Simulation summary

tetragonal (P42/nmc) HfO2, clamped to the polar phase's (011) plane at +2% biaxial strain, in its own lowest orientation; PBEsol (remark: the same calculation in r2SCAN+rVV10 missed its lab check; the tetragonal cell is distorted, and is tetragonal only on average); energy above the polar Pca2_1 film 67.9 meV per formula unit
polar orthorhombic (Pca21) ZrO2 with Ti on 6.25% of the cation sites, clamped to the polar phase's (111) plane at +3% biaxial strain, in its own lowest orientation, one quasi-random Zr30Ti2O64 cell; HSE06 on r2SCAN+rVV10 geometries (remark: not checked against measurements; the polar phase is strongly distorted; the best-oriented polar phase is strongly distorted); energy above the polar Pca2_1 film 0.0 meV per formula unit
monoclinic (P21/c) ZrO2 with Ba on 3.12% of the cation sites and compensating vacancies on 1.56% of the O sites, clamped to the polar phase's (001) plane at -2% biaxial strain, in its own lowest orientation, one quasi-random Zr31BaO63 cell; r2SCAN+rVV10 (remark: not checked against measurements); energy above the polar Pca2_1 film -12.7 meV per formula unit
monoclinic (P21/c) Hf0.5Zr0.5O2 with La on 6.25% of the cation sites and compensating vacancies on 1.56% of the O sites, clamped to the polar phase's (001) plane at 0% biaxial strain, in its own lowest orientation, one quasi-random Hf15Zr15La2O63 cell; LDA (remark: not checked against measurements); energy above the polar Pca2_1 film -12.6 meV per formula unit
antipolar orthorhombic Pbca HfO2 with an aluminum cation fraction of 6.25% and a compensating oxygen-vacancy concentration of 1.56% of O sites, clamped to the polar phase's (111) plane at -1% biaxial strain, in its own lowest orientation, one quasi-random Hf30Al2O63 cell; LDA (remark: not checked against measurements); energy above the polar Pca2_1 film -5.6 meV per formula unit
tetragonal (P42/nmc) HfO2 with Ca on 3.12% of the cation sites and compensating vacancies on 1.56% of the O sites, clamped to the polar phase's (111) plane at -1% biaxial strain, in its own lowest orientation, one quasi-random Hf31CaO63 cell; PBEsol (remark: the same calculation in r2SCAN+rVV10 missed its lab check; the tetragonal cell is distorted, and is tetragonal only on average); energy above the polar Pca2_1 film 41.2 meV per formula unit
P42/nmc tetragonal Hf0.5Zr0.5O2, Y on 6.25% of cation sites, compensating O vacancies on 1.56% of O sites, clamped to the polar phase's (111) plane at +1% biaxial strain, in its own lowest orientation, one quasi-random Hf15Zr15Y2O63 cell; r2SCAN+rVV10 (remark: this method missed its lab check; the tetragonal cell is distorted, and is tetragonal only on average); energy above the polar Pca2_1 film 16.5 meV per formula unit
HfO2, tetragonal, S.G. P42/nmc, 6.25% of cation sites occupied by Ce, clamped to the polar phase's (111) plane at -3% biaxial strain, in its own lowest orientation, one quasi-random Hf30Ce2O64 cell; r2SCAN (remark: the same calculation in r2SCAN+rVV10 missed its lab check; the tetragonal cell is distorted, and is tetragonal only on average); energy above the polar Pca2_1 film -34.5 meV per formula unit
tetragonal (P42/nmc) Hf0.5Zr0.5O2 with Ti on 6.25% of the cation sites, clamped to the polar phase's (001) plane at -2% biaxial strain, in its own lowest orientation, one quasi-random Hf15Zr15Ti2O64 cell; HSE06 on r2SCAN+rVV10 geometries (remark: the same calculation in r2SCAN+rVV10 missed its lab check); energy above the polar Pca2_1 film 37.6 meV per formula unit
P42/nmc tetragonal modification of Hf0.5Zr0.5O2, clamped to the polar phase's (111) plane at -3% biaxial strain, in its own lowest orientation, one quasi-random Hf16Zr16O64 cell; r2SCAN (remark: the same calculation in r2SCAN+rVV10 missed its lab check; the tetragonal cell is distorted, and is tetragonal only on average); energy above the polar Pca2_1 film -33.0 meV per formula unit
polar orthorhombic (Pca21) ZrO2 with Y on 6.25% of the cation sites and compensating vacancies on 1.56% of the O sites, clamped to the polar phase's (001) plane at -2% biaxial strain, in its own lowest orientation, one quasi-random Zr30Y2O63 cell; PBEsol (remark: not checked against measurements); energy above the polar Pca2_1 film -23.6 meV per formula unit
Hf0.5Zr0.5O2 (Pca2₁) doped with Ce at 6.25% of the cation sublattice, clamped to the polar phase's (001) plane at 0% biaxial strain, in its own lowest orientation, one quasi-random Hf15Zr15Ce2O64 cell; LDA (remark: not checked against measurements); energy above the polar Pca2_1 film 0.0 meV per formula unit
polar o-Hf0.5Zr0.5O2 with 6.25% of the cations replaced by Ga and 1.56% of the O sites left vacant as compensation, clamped to the polar phase's (001) plane at +1% biaxial strain, in its own lowest orientation, one quasi-random Hf15Zr15Ga2O63 cell; PBEsol (remark: not checked against measurements); energy above the polar Pca2_1 film -4.6 meV per formula unit
HfO2, tetragonal, S.G. P42/nmc, 6.25% of cation sites occupied by Si, clamped to the polar phase's (111) plane at +2% biaxial strain, in its own lowest orientation, one quasi-random Hf30Si2O64 cell; LDA (remark: the same calculation in r2SCAN+rVV10 missed its lab check; the polar phase is strongly distorted; the tetragonal cell is distorted, and is tetragonal only on average); energy above the polar Pca2_1 film -24.2 meV per formula unit
polar o-ZrO2 with 6.25% of the cations replaced by Sc and 1.56% of the O sites left vacant as compensation, clamped to the polar phase's (001) plane at +1% biaxial strain, in its own lowest orientation, one quasi-random Zr30Sc2O63 cell; r2SCAN+rVV10 (remark: not checked against measurements); energy above the polar Pca2_1 film -5.3 meV per formula unit
antipolar orthorhombic Pbca ZrO2 with a gadolinium cation fraction of 6.25% and a compensating oxygen-vacancy concentration of 1.56% of O sites, clamped to the polar phase's (001) plane at -2% biaxial strain, in its own lowest orientation, one quasi-random Zr30Gd2O63 cell; HSE06 on r2SCAN+rVV10 geometries (remark: not checked against measurements); energy above the polar Pca2_1 film -28.7 meV per formula unit
P42/nmc tetragonal Hf0.5Zr0.5O2, Sc on 6.25% of cation sites, compensating O vacancies on 1.56% of O sites, clamped to the polar phase's (111) plane at +1% biaxial strain, in its own lowest orientation, one quasi-random Hf15Zr15Sc2O63 cell; LDA (remark: the same calculation in r2SCAN+rVV10 missed its lab check); energy above the polar Pca2_1 film 22.5 meV per formula unit
P21/c Hf0.5Zr0.5O2 with 6.25% of the cations replaced by Al, charge-balanced by O vacancies at 1.56% site concentration, clamped to the polar phase's (001) plane at -1% biaxial strain, in its own lowest orientation, one quasi-random Hf15Zr15Al2O63 cell; r2SCAN (remark: not checked against measurements); energy above the polar Pca2_1 film -37.1 meV per formula unit
antipolar orthorhombic Pbca HfO2 with a barium cation fraction of 3.12% and a compensating oxygen-vacancy concentration of 1.56% of O sites, clamped to the polar phase's (111) plane at +3% biaxial strain, in its own lowest orientation, one quasi-random Hf31BaO63 cell; r2SCAN+rVV10 (remark: not checked against measurements); energy above the polar Pca2_1 film -0.9 meV per formula unit
ZrO2 (Pca2₁), clamped to the polar phase's (111) plane at +1% biaxial strain, in its own lowest orientation; PBEsol (remark: not checked against measurements); energy above the polar Pca2_1 film 0.0 meV per formula unit